barium gold arsenide Ba2AuAs [Fm-3m, cubic] by r²SCAN+rVV10 → effective mass of electrons 0.17 mₑ
scandium ruthenium silicide Sc3RuSi3 [C2/m, monoclinic] by r2SCAN → mean Bader effective charge QB of Sc 1.52 e, mean Bader effective charge QB of Ru -1.52 e, mean Bader effective charge QB of Si -1.01 e
TiCo2Zn [P4/mmm] by r2SCAN → ΔHf -0.28 eV per atom
Ti-Rh-Al compound TiRh2Al8 [Immm, orthorhombic] by r2SCAN → ΔHf -0.63 eV per atom
CuZnO5As [Pnnm, orthorhombic] by r²SCAN shifted to the HSE06 gap → n(0) 2.20, electronic contribution to the dielectric constant 4.86, refractive index n (λ = 589 nm) 2.75, optical birefringence (λ → ∞) 0.388, birefringence at 589 nm 0.981, photon energy at which the direct absorption coefficient reaches 1 μm⁻¹ 2.17 eV
YTiTaIr2 [I-4m2] by r2SCAN → electric field gradient Vzz at Ta 16.9 ×10²¹ V/m², (Vxx − Vyy)/Vzz at the Ta site 0.00, Ta quadrupolar coupling constant CQ (absolute value) 1292 MHz, highest Ta NQR frequency 277 MHz
TaFe4Al3 [P4/mmm] by r2SCAN → Ta 5d electron count per atom (filled states) 4.0, tantalum 5d band centre (filled states only, Fermi level at zero) -2.92 eV, Fe 3d electron count per atom (filled states) 6.9, iron 3d band centre (filled states only, Fermi level at zero) -2.18 eV, Al 3p electron count per atom (filled states) 2.4, aluminum 3p band centre (filled states only, Fermi level at zero) -3.97 eV
BaZnGa2 [R-3m] by r2SCAN → hyperbolic bandwidth 0.15 eV, mean imaginary part of the interband dielectric function from 800 to 2500 nm 25
strontium bismuth aluminum oxide Sr2BiAlO6 [I4/m, tetragonal] by r2SCAN → me* in the ab plane 0.43 mₑ, effective electron mass in the c direction 0.35 mₑ
V-Fe-Al compound V6FeAl [Pm-3, cubic] by r2SCAN → interband ε2 at 3 eV 19, interband ε2 at 5 eV 10
Sc-Ta-Nb compound ScTaNb4 [P-1, triclinic] by r2SCAN → interband ε2 at 3 eV 16, interband ε2 at 5 eV 15
Sc-Co-In compound Sc5Co2In4 [Pbam, orthorhombic] by r2SCAN → C11 146 GPa, C12 46.1 GPa, C13 57.8 GPa, C22 159 GPa, C23 50.9 GPa, C33 129 GPa